Computed values

Formula & Space group & Theory & Result \\
\hline
LiTa$_2$Ru$_3$ intermetallic & #123 & r2SCAN meta-GGA & Fermi-level density of states g(E$_F$) in the presence of SOC 0.27 per eV per atom; cohesive energy with SOC 6.18 eV per atom \\
Y4Bi2AsP & P2/m & r²SCAN+rVV10 & Fermi-level density of states g(E$_F$) in the presence of SOC 0.17 per eV per atom \\